When NiCoFe (space group Imm2) ((001) biaxial strain, ε = +3%) is calculated with DFT-PBE, the volume is 11.6 Å³/atom.